[HISS] tetragonal Pd4Co4Si3Ge (space group I4mm) (remark: doubtful: a missing or small moment may come from starting with too little spin, or none): atomic volume = 12.4 Å³/atom